Formula & Space group & Theory & Bulk modulus B [GPa] \\
\hline
TiMoRe2 & I4/mmm & DFT-r2SCAN & 289 \\
In$_{2}$NiSr$_{6}$ & P$\bar{6}$2m, no. 189 & DFT-PBEsol & 24 \\